HSE06 predicts that Rb4Mg4Bi3As (I4mm) has a mixing enthalpy with respect to P4/nmm RbMgAs and P4/nmm RbMgBi of 13.25 meV atom⁻¹.